{"formula": "O vacancy near the polar 4H-SiC/SiO₂ interfaces (model 4)", "case": "5.1 Å into the amorphous SiO2 from interface 1, the Si face, (0001), of 4H-SiC against SiO2, total charge 0, reaction: Si-Si + a free H atom → Si• + H-Si, or a bridge of H", "xc": "DFT (r2SCAN)", "remark": "one path at one site in one model; may include a change elsewhere in the stack; not checked against measurements", "energy of the transition state relative to the neutral site alone and a free H atom [eV]": -0.03, "energy of the final state relative to the neutral site alone and a free H atom [eV]": -2.42}